Calculated properties

crystal & space group & system & theory & remark & result \\
\hline
triclinic HfZrO$_{4}$ & P$\bar{1}$ & W-for-Hf substitution, ordered alloy & DD-RSH-CAM & - & highest stable charge 2 e \\
aqueous Si-Si cleavage reaction between HF and the Si(OH)$_{3}$-SiH$_{3}$ cluster model of silicon & - & no further explicit waters, etchant at 1 mol/L, direct path with no adduct & LC-ωPBE-D3(BJ)/SMD//B3LYP-D4 & this method missed its lab check & Gibbs energy barrier at 25 °C (largest rise from the reactants or any minimum reached first) 166.1 kJ/mol; log10 of the Eyring rate per bond in s⁻¹ (25 °C, 1 mol/L of etchant) -16.3 \\